First-principles data

Formula, Functional, Remark, Δ_rE for separately adsorbed species [eV]
conversion of the ring species cyclo[C(CCH)CHCHCHCHCH]* to cyclo[C(CCH)CCHCHCHCH]* with release of H* onto Mo(110), optB88-vdW//rev-vdW-DF2, not checked against measurements, 0.18